Computed values

HISS run on Zn2GeSiAs4 (I-42m) finished: average electron effective mass = 0.16 m_e
rev-vdW-DF2 run on Na2Tl3Br5 (C2/m) (remark: doubtful) finished: average electron effective mass = 0.46 m_e
AK13 run on Cd2Be4SOTe4 (C2) finished: average electron effective mass = 0.46 m_e
DFT-PBEsol run on Mg2Cd4SeS3Te2 (P1) finished: average electron effective mass = 0.13 m_e
DFT-HSE06 run on In6GaP3As4 (R3m) finished: average electron effective mass = 0.05 m_e
LMBJ run on Sr2CaMg6N6 (P-31m) (remark: doubtful) finished: average electron effective mass = 0.65 m_e
r²SCAN+D3(BJ) run on AlInGa2O6 (Cm) finished: average electron effective mass = 0.28 m_e
DFT-r2SCAN run on Mg8Te7O (P3m1) finished: average electron effective mass = 0.24 m_e
r²SCAN+D4 run on Sr2BiSbO6 (R-3) finished: average electron effective mass = 0.48 m_e
r²SCAN+D3(BJ)-ATM run on LiIrTe2 (P-3m1) (remark: doubtful: the gap is so narrow that the bands may be inverted) finished: average electron effective mass = 0.53 m_e
DFT-PBEsol run on Mg3Zn3S2Se4 (Cm) finished: average electron effective mass = 0.16 m_e
DFT-r2SCAN run on LaHfSbO6 (P312) finished: average electron effective mass = 0.55 m_e
revTPSS run on SrCaMo2O8 (I-4) finished: average electron effective mass = 2.68 m_e
SCAN+rVV10 run on TaS2H (R3m) (remark: doubtful) finished: average electron effective mass = 0.65 m_e
DFT (LDA) run on BiSbAlS4I (Cm) finished: average electron effective mass = 0.40 m_e
rVV10 run on Sr3PbO4 (Amm2) finished: average electron effective mass = 0.60 m_e
DFT (LDA) run on Al7PAs5Sb (R3m) finished: average electron effective mass = 0.37 m_e
DFT-r2SCAN run on BeMg3SeS3 (Cm) finished: average electron effective mass = 0.31 m_e
DFT-PBEsol run on Rb2TiCl2I4 (C2/m) (remark: doubtful) finished: average electron effective mass = 1.45 m_e
r²SCAN+SOC run on Sc2MoN4 (Fddd) finished: average electron effective mass = 0.41 m_e
DFT-PBEsol run on B2AlP2As (I-4m2) (remark: doubtful) finished: average electron effective mass = 0.38 m_e
r²SCAN+rVV10 run on NaMoIn2F6 (Fm-3m) finished: average electron effective mass = 0.43 m_e
DFT-PBEsol run on RbLi2F3 (I4/mmm) finished: average electron effective mass = 0.56 m_e
optPBE-vdW run on KLuO2 (P63/mmc) finished: average electron effective mass = 0.40 m_e